Task: estimate the rev-vdW-DF2 result for an adlayer of (CH3)3CN on Si-terminated tetragonal WSi2(112) (1.66 nm² cell).
Answer: electron work function at a surface coverage of 0.6 nm⁻² 4.21 eV, average Bader charge per adsorbate at a coverage of 0.6 nm⁻² -1.42 e, electron work function at a surface coverage of 1.2 nm⁻² 3.90 eV, average Bader charge per adsorbate at a coverage of 1.2 nm⁻² -1.44 e, electron work function at a surface coverage of 1.8 nm⁻² 3.61 eV and average Bader charge per adsorbate at a coverage of 1.8 nm⁻² -1.45 e

Q: What does r2SCAN give for a substrate-free layer, 0.8 nm thick, parallel to the (100) plane of CuAl<sub>2</sub> in I4/mcm (8 atomic layers, both faces Al-terminated and cut 1.09 Å above the next Al layer) (remark: this method missed its lab check on elements' work functions)?
A: The workfunction ϕ is 4.38 eV.

Task: estimate the r2SCAN+rVV10 result for epitaxial Rh strained to the in-plane lattice of Re(0001) (2 monolayers).
Answer: vacuum level relative to the Fermi level 5.28 eV, shortest interfacial bond length to substrate Re 2.64 Å, QTAIM (Bader) charge per atom of the first layer -0.13 e, abs(μ<sub>spin</sub>) per atom (Hirshfeld, top layer) 0.91 μB and d-band center of the top layer relative to the Fermi level -1.71 eV

Task: estimate the rev-vdW-DF2 result for an adlayer of NO on Co/Si-terminated CoSi2(110) (1.21 nm² cell) (remark: the surface itself rearranges).
Answer: electron work function at a surface coverage of 10.7 nm⁻² 5.92 eV, average Bader charge per adsorbate at a coverage of 10.7 nm⁻² -0.86 e, electron work function at a surface coverage of 11.5 nm⁻² 5.90 eV and average Bader charge per adsorbate at a coverage of 11.5 nm⁻² -0.85 e

Q: What does PBEsol on rescaled r2SCAN geometries give for a free-standing 1.24 nm thick (111) film of NiSi2 in Fm-3m (12 atomic layers, both faces Si-terminated and cut 0.78 Å above the next Ni layer, with 8 H atoms/nm² adsorbed in an ordered layer on the top face) (remark: this method missed its lab check on elements' work functions)?
A: The mean work function φ (upper and lower surfaces) is 4.58 eV.

Task: estimate the RPBE//r2SCAN+rVV10 result for initially unpassivated silver (111) surface with chlorine adsorbed to an areal density of 20.8 atoms/nm² (0.86 nm² cell) (remark: a rebuilt layer, which a real surface needn't reach; r2SCAN+rVV10 missed its lab check on level shifts).
Answer: vacuum level relative to the Fermi level 5.57 eV and shift in work function (ΔΦ) caused by the surface modification 1.31 eV

Task: estimate the PBEsol on rescaled r2SCAN geometries result for a substrate-free layer, 0.67 nm thick, parallel to the (110) plane of W in Im-3m (3 atomic layers, with 7 O atoms/nm² adsorbed in an ordered layer on the top face) (remark: this method missed its lab check on elements' work functions).
Answer: mean work function φ (upper and lower surfaces) 5.09 eV

Q: What does rev-vdW-DF2 give for one K atom on a free-standing 1H-NbS<sub>2</sub> monolayer with a top-bottom S vacancy pair at the closest possible separation (where it lands, in a periodic sheet of 46 atoms)?
A: The work function on the side with the atom is 4.93 eV.

Task: estimate the PBEsol on rescaled r2SCAN geometries result for a substrate-free layer, 1.07 nm thick, parallel to the (111) plane of NiAl in Pm-3m (13 atomic layers, both faces Al-terminated, with 7.1 N atoms/nm² adsorbed in an ordered layer on the top face) (remark: this method missed its lab check on elements' work functions).
Answer: mean work function φ (upper and lower surfaces) 4.39 eV

Task: estimate the rev-vdW-DF2 result for an adlayer of atomic F on Hf/N-terminated HfN(100) (1.03 nm² cell) (remark: the program warned about an electronic state).
Answer: electron work function at a surface coverage of 7.8 nm⁻² 6.51 eV, average Bader charge per adsorbate at a coverage of 7.8 nm⁻² -0.65 e, electron work function at a surface coverage of 9.7 nm⁻² 7.27 eV, average Bader charge per adsorbate at a coverage of 9.7 nm⁻² -0.63 e, electron work function at a surface coverage of 11.7 nm⁻² 6.57 eV and average Bader charge per adsorbate at a coverage of 11.7 nm⁻² -0.68 e

Q: What does rev-vdW-DF2//r2SCAN+rVV10 give for initially bare Al(110), after adsorbing 17.8 N per nm² (0.90 nm² cell) (remark: a rebuilt layer, which a real surface needn't reach; r2SCAN+rVV10 missed its lab check on level shifts)?
A: The vacuum level relative to the Fermi level is 3.54 eV and the shift in work function (ΔΦ) caused by the surface modification is -0.72 eV.

Q: What does RPBE on rescaled r2SCAN geometries give for a substrate-free layer, 1.8 nm thick, parallel to the (111) plane of RhAl in Pm-3m (21 atomic layers, both faces Al-terminated) (remark: this method missed its lab check on elements' work functions)?
A: The workfunction ϕ is 4.47 eV.

Task: estimate the r2SCAN+rVV10 result for epitaxial Ru strained to the in-plane lattice of Co(0001) (3 monolayers).
Answer: vacuum level relative to the Fermi level 5.33 eV, shortest interfacial bond length to substrate Co 2.60 Å, QTAIM (Bader) charge per atom of the first layer -0.07 e, abs(μ<sub>spin</sub>) per atom (Hirshfeld, top layer) 0.01 μB and d-band center of the top layer relative to the Fermi level -1.90 eV

Q: What does RPBE//r2SCAN+rVV10 give for initially bare c-TaN(100), with 2.6 N per nm² each exchanged for 3 Cl (0.77 nm² cell) (remark: r2SCAN+rVV10's magnetism here may be an artefact; the starting surface has a lower form)?
A: The vacuum level relative to the Fermi level is 5.36 eV and the shift in work function (ΔΦ) caused by the surface modification is 2.41 eV.

Task: estimate the rev-vdW-DF2 result for an adlayer of NH<sub>2</sub> on the Si termination of NbSi<sub>2</sub>(10-12) (1.53 nm² cell) (remark: the surface itself rearranges).
Answer: electron work function at a surface coverage of 7.8 nm⁻² 2.50 eV, average Bader charge per adsorbate at a coverage of 7.8 nm⁻² -0.76 e, electron work function at a surface coverage of 9.8 nm⁻² 2.19 eV, average Bader charge per adsorbate at a coverage of 9.8 nm⁻² -0.77 e, electron work function at a surface coverage of 11.7 nm⁻² 2.40 eV and average Bader charge per adsorbate at a coverage of 11.7 nm⁻² -0.76 e

Task: estimate the r2SCAN+rVV10 result for initially unpassivated copper (110) surface with sulfur adsorbed to an areal density of 8.4 atoms/nm² (0.72 nm² cell) (remark: a rebuilt layer, which a real surface needn't reach; this method missed its lab check on level shifts).
Answer: vacuum level relative to the Fermi level 5.33 eV and shift in work function (ΔΦ) caused by the surface modification 0.78 eV

Task: estimate the r2SCAN+rVV10 result for pseudomorphic Cu on clean TaC(100) (2 monolayers).
Answer: vacuum level relative to the Fermi level 4.30 eV, shortest interfacial bond length to substrate C 1.95 Å, QTAIM (Bader) charge per atom of the first layer 0.01 e, abs(μ<sub>spin</sub>) per atom (Hirshfeld, top layer) 0.00 μB and d-band center of the top layer relative to the Fermi level -2.28 eV

Q: What does r2SCAN+rVV10 give for one In atom on free-standing graphene with a divacancy rebuilt as three pentagons and three heptagons (where it lands, in a periodic sheet of 70 atoms)?
A: The work function on the side with the atom is 4.28 eV.

Task: estimate the r2SCAN+rVV10 result for pseudomorphic Pd on Os(0001) (1 monolayer).
Answer: vacuum level relative to the Fermi level 4.97 eV, shortest interfacial bond length to substrate Os 2.74 Å, QTAIM (Bader) charge per atom of the first layer -0.12 e, abs(μ<sub>spin</sub>) per atom (Hirshfeld, top layer) 0.00 μB and d-band center of the top layer relative to the Fermi level -2.33 eV

Q: What does r2SCAN+rVV10 give for epitaxial Ti strained to the in-plane lattice of Pt(110) (3 monolayers) (remark: the program warned about an electronic state; the slab's magnetism may be an artefact)?
A: The vacuum level relative to the Fermi level is 3.43 eV, the shortest interfacial bond length to substrate Pt is 2.64 Å, the QTAIM (Bader) charge per atom of the first layer is 1.19 e, the abs(μ<sub>spin</sub>) per atom (Hirshfeld, top layer) is 0.10 μB and the d-band center of the top layer relative to the Fermi level is 1.23 eV.

Q: What does rev-vdW-DF2 give for HCOO adsorbed on Pt(111) (1.29 nm² cell)?
A: The electron work function at a surface coverage of 7.8 nm⁻² is 4.68 eV, the average Bader charge per adsorbate at a coverage of 7.8 nm⁻² is -0.42 e, the electron work function at a surface coverage of 8.6 nm⁻² is 5.79 eV, the average Bader charge per adsorbate at a coverage of 8.6 nm⁻² is -0.40 e, the electron work function at a surface coverage of 9.3 nm⁻² is 6.62 eV and the average Bader charge per adsorbate at a coverage of 9.3 nm⁻² is -0.38 e.

Task: estimate the r2SCAN+rVV10 result for epitaxial W strained to the in-plane lattice of Ta(110) (2 monolayers).
Answer: vacuum level relative to the Fermi level 4.78 eV, shortest interfacial bond length to substrate Ta 2.79 Å, QTAIM (Bader) charge per atom of the first layer -0.18 e, abs(μ<sub>spin</sub>) per atom (Hirshfeld, top layer) 0.00 μB and d-band center of the top layer relative to the Fermi level 0.23 eV

Task: estimate the RPBE on rescaled r2SCAN geometries result for a substrate-free layer, 2.34 nm thick, parallel to the (010) plane of NiSi in Pnma (14 atomic layers) (remark: this method missed its lab check on elements' work functions).
Answer: workfunction ϕ 4.66 eV

Q: What does r2SCAN+rVV10 give for pseudomorphic Os on Au(100) (3 monolayers)?
A: The vacuum level relative to the Fermi level is 5.17 eV, the shortest interfacial bond length to substrate Au is 2.84 Å, the QTAIM (Bader) charge per atom of the first layer is 0.10 e, the abs(μ<sub>spin</sub>) per atom (Hirshfeld, top layer) is 0.87 μB and the d-band center of the top layer relative to the Fermi level is -1.31 eV.

Task: estimate the r2SCAN+rVV10 result for epitaxial Re strained to the in-plane lattice of Pd(100) (3 monolayers) (remark: the slab's magnetism may be an artefact).
Answer: vacuum level relative to the Fermi level 4.79 eV, shortest interfacial bond length to substrate Pd 2.71 Å, QTAIM (Bader) charge per atom of the first layer 0.23 e, abs(μ<sub>spin</sub>) per atom (Hirshfeld, top layer) 0.00 μB and d-band center of the top layer relative to the Fermi level -0.79 eV

Q: What does rev-vdW-DF2 give for adsorbed NH<sub>2</sub> on the Al/Sc-terminated (111) surface of Al<sub>3</sub>Sc (1.16 nm² cell)?
A: The electron work function at a surface coverage of 0.9 nm⁻² is 4.13 eV, the average Bader charge per adsorbate at a coverage of 0.9 nm⁻² is -0.81 e, the electron work function at a surface coverage of 3.4 nm⁻² is 3.32 eV, the average Bader charge per adsorbate at a coverage of 3.4 nm⁻² is -0.83 e, the electron work function at a surface coverage of 5.2 nm⁻² is 2.98 eV and the average Bader charge per adsorbate at a coverage of 5.2 nm⁻² is -0.83 e.

Task: estimate the r2SCAN+rVV10 result for epitaxial Rh strained to the in-plane lattice of Cu(111) (2 monolayers).
Answer: vacuum level relative to the Fermi level 5.34 eV, shortest interfacial bond length to substrate Cu 2.63 Å, QTAIM (Bader) charge per atom of the first layer -0.06 e, abs(μ<sub>spin</sub>) per atom (Hirshfeld, top layer) 0.00 μB and d-band center of the top layer relative to the Fermi level -2.28 eV

Q: What does r2SCAN+rVV10 give for single Sr atom on unsupported graphene with one V_C point defect (where it lands, in a periodic sheet of 71 atoms)?
A: The work function on the side with the atom is 2.79 eV.

Task: estimate the PBEsol on rescaled r2SCAN geometries result for a substrate-free layer, 1.9 nm thick, parallel to the (110) plane of RuAl in Pm-3m (9 atomic layers, with 7.9 H atoms/nm² adsorbed in an ordered layer on the top face) (remark: this method missed its lab check on elements' work functions).
Answer: mean work function φ (upper and lower surfaces) 4.91 eV

Task: estimate the rev-vdW-DF2 result for a cyclopentadienyl (Cp) adlayer on Mo(321) (1.67 nm² cell).
Answer: electron work function at a surface coverage of 4.2 nm⁻² 3.35 eV and average Bader charge per adsorbate at a coverage of 4.2 nm⁻² -0.99 e

Task: estimate the r2SCAN+rVV10 result for pseudomorphic W on Ag(111) (1 monolayer).
Answer: vacuum level relative to the Fermi level 5.85 eV, shortest interfacial bond length to substrate Ag 2.87 Å, QTAIM (Bader) charge per atom of the first layer 0.14 e, abs(μ<sub>spin</sub>) per atom (Hirshfeld, top layer) 0.00 μB and d-band center of the top layer relative to the Fermi level 0.16 eV

Task: estimate the rev-vdW-DF2 result for an adsorbed CH<sub>3</sub>C layer on Mo–N-terminated β-phase Mo<sub>2</sub>N(001) (1.08 nm² cell).
Answer: electron work function at a surface coverage of 4.6 nm⁻² 3.09 eV, average Bader charge per adsorbate at a coverage of 4.6 nm⁻² -1.01 e, electron work function at a surface coverage of 5.6 nm⁻² 2.88 eV, average Bader charge per adsorbate at a coverage of 5.6 nm⁻² -1.04 e, electron work function at a surface coverage of 6.5 nm⁻² 3.12 eV and average Bader charge per adsorbate at a coverage of 6.5 nm⁻² -0.88 e